Computed values

crystal & symmetry & functional & mean density of states in a window of roughly ±0.2 eV centred on E$_F$ [states/eV per atom] \\
\hline
tetragonal SrRu$_2$BGe$_2$ & P4/mmm & SOGGA & 0.363 \\